We ran hybrid DFT (HSE06) on a neutral molybdenum vacancy (VMo) in D022 Ni3Mo (I4/mmm) (36-atom cell, Mo-rich) (remark: doubtful: it includes the strain energy of another functional's geometry) and found that its formation energy is 1.3 eV.
When MgYSc2Zn4 (R-3m) is calculated with DFT (r2SCAN), the unit-cell parameter a is 4.721 Å and the cell parameter along the c axis is 23.94 Å.
When GaScY6N8 (P2/m) is calculated with r2SCAN+SOC, the theoretical largest energy gap near the Fermi level is 0.737 eV and the theoretical ε(lowest unoccupied) − ε(highest occupied) is 0.737 eV.
When Al2CoIr2HfTi2 (P-4m2) is calculated with OFR2, the theoretical VBM–CBM gap is 0.0 eV.
We ran hybrid DFT (HSE06) on the (110) surface of Zr4Ru (I4/m) (11.0 Å film) and found that its N(E) within ~0.2 eV of EF is 0.729 states/eV per atom.
When Ta2Nb5TiC6 (Amm2) is calculated with DFT (r2SCAN), the volume per atom is 12 A^3/atom.
When the (11-20) surface of CoPdNi3 (R3m) (3.8 Å film) is calculated with DFT (r2SCAN), the work function Φ is 4.4 eV.
When Pd3Mg2Sb (P-3m1) is calculated with MS-PBEl, the N(E) within ~0.4 eV of EF is 0.362 states/eV per atom.
When a neutral cobalt vacancy (VCo) in Cu3Co3S8 (R-3m) (28-atom cell) is calculated with SOGGA, the N(E) within ~0.4 eV of EF is 0.570 states/eV per atom.
When GaCu2Zr(110) surface (Fm-3m) (4.3 Å film) is calculated with DFT (LDA), the work function Φ is 4.5 eV.
When ζ′-SnAu5(10-10) surface (8.8 Å film) is calculated with DFT (r2SCAN), the work function Φ is 4.8 eV.
We ran r2SCAN+rVV10 on Ni3Pt(100) surface (I4/mmm) (7.2 Å film) and found that its magnetization M is 0.7 Bohr magnetons per atom.